Ca6HfS8 [Fm-3m], conduction-band electrons by r2SCAN + SOC → maximum power factor divided by relaxation time at 300 K with a Seebeck coefficient magnitude of at least 100 μV/K 9.6 ×10¹⁰ W/(m K² s)